Simulation summary

In2PBr, nanosheet; PBE+D3(BJ); electron affinity χ: 5.23 eV
AlI3, sheet; HSE06+D3(BJ); electron affinity χ: 3.58 eV
WMoSeS2Te, sheet, +1.6% uniaxial strain along a shortest lattice vector, other dimensions held; HSE06@PBE (remark: doubtful); electron affinity χ: 4.13 eV
GaTe, sheet, -0.75% biaxial strain in its plane; rev-vdW-DF2; electron affinity χ: 3.95 eV
SnSSe, nanosheet; LDA+SOC (remark: doubtful); electron affinity χ: 5.27 eV
InTeI, sheet; PW91; electron affinity χ: 4.27 eV
MoZrTaS6, nanosheet, using the MoZrTaSe6 cell parameters; r²SCAN; electron affinity χ: 5.58 eV
HfZrTiSe6, nanosheet; RPBE; electron affinity χ: 5.19 eV
GeSb2SeTe3, sheet, +4% biaxial strain in its plane; optB88-vdW (remark: doubtful); electron affinity χ: 4.78 eV
SnSe, sheet, -1% biaxial strain in its plane; WC; electron affinity χ: 3.51 eV
ordered Sn0.5Ge0.5O2, nanosheet, uniaxial ε = +1.6% along the shortest lattice translation; GGA-PBE; electron affinity χ: 5.74 eV
B2PN, sheet, -0.8% uniaxial strain along a shortest lattice vector; GGA-PBEsol; electron affinity χ: 3.21 eV
ordered W0.75Mo0.25S1.75Te0.25, nanosheet, -2.4% equibiaxial in-plane strain; revTPSS (remark: doubtful); electron affinity χ: 3.48 eV
CaH4ZnO4, sheet, +0.5% biaxial strain in its plane; HSE06@PBE; electron affinity χ: 1.28 eV
Ti2S3Se, sheet, +2% uniaxial strain along a shortest lattice vector, other dimensions held; r²SCAN; electron affinity χ: 5.85 eV
TlGaSSe, nanosheet; GGA-PBE (remark: doubtful); electron affinity χ: 4.11 eV